Si, C_i-Sb_Si associate, net spin 1 μB at charge 0 and 0 μB at charge -1 by HISS (remark: such values missed their lab check) => vertical photoionization energy for electron emission from charge state -1 0.31 eV, vertical emission energy for radiative capture of a hole by the defect in charge state -1 1.12 eV
an extra Y atom in organosilicate glass (SiCOH) with CH2 as a quarter of its bridges, charge +2, mean over cells' lowest sites by r2SCAN (remark: the glass is a bond-switching model) => Bader charge on the Y atom 1.75 e, total magnetic moment 1 μ_B
free-standing single-layer hexagonal BN, one impact of a neutral 25 eV Ar atom, incident along the normal, aimed at a point 0.1 Å from the highest B atom, on a line that passes 0.10 Å from B at the top and 1.38 Å from N at the top, slab at 0 K by r2SCAN molecular dynamics (remark: one trajectory, not a mean) => largest depth attained by Ar along the inward normal from the uppermost host atom (negative above it) -0.87 Å, projectile–B d_min over the whole run 1.39 Å, projectile–N d_min over the whole run 1.98 Å, max. recoil KE of any B slab atom 5.27 eV, max. recoil KE of any N slab atom 3.55 eV
amorphous Al2O3 with 7.2 F per nm², surface F atom (bonded to 2 Al; level with the adsorbate-free surface's top heavy atom) beside reacted SiHCl3 (split into Cl2HSi (on O) and Cl (on Al)), coverage 0.90 per nm² by HSE06 ΔSCF on r2SCAN+rVV10 geometries (remark: its lab check passed, but had no case like this; one small patch, and a learned potential made the glass; the surface is metastable, as it has a lower form; other products may be lower) => F 1s binding energy (referenced to the vacuum level of the adsorbate-free surface, calibrated to one measured line) 692.46 eV